[HSE06] rhombohedral Yb3Pd4 in R-3, no. 148, neutral point defect V_Pd (site 1 of 3), 28-site supercell, μ_Pd at the Pd-rich limit (remark: doubtful: it includes the strain energy of another functional's geometry): formation enthalpy = 0.99 eV
[WC] theta-CuGa2, (001) facet, slab thickness = 5.8 Å: density of states N(E) averaged over approximately EF ± 0.2 eV = 0.490 states/eV per atom
[r²SCAN] rhombohedral Al6C3N2 in R-3m, no. 166, point defect Re_Al (next to 1 N), 1 of 24 replaced: substitution energy E_sub = 4.25 eV
[r²SCAN] tetragonal Pt5SnP in P4/mmm, no. 123, point defect Ir_Pt (11-fold site), 1 of 20 replaced: density of states N(E) averaged over approximately EF ± 0.4 eV = 0.311 states/eV per atom
[PBEsol] rhombohedral Sr4NiO6 in R-3c, no. 167, neutral point defect V_Sr (6-fold site), 44-atom simulation cell, with respect to the elemental phases: formation enthalpy = 7.04 eV
[WC] orthorhombic LiSrBi in Pnma, no. 62, (100) facet, slab thickness = 12.1 Å: E_vac − E_CBM = 3.09 eV
[PBEsol] trigonal ZrAgAl in P31m, no. 157, neutral point defect V_Ag (next to 6 Al and 3 Zr), supercell of 27 atoms: density of states N(E) averaged over approximately EF ± 0.4 eV = 0.612 states/eV per atom
[r2SCAN+rVV10] trigonal LiYCu2P2 in P-3m1, no. 164, (10-10) facet, slab thickness = 3.4 Å: surface formation energy = 1.78 J m-2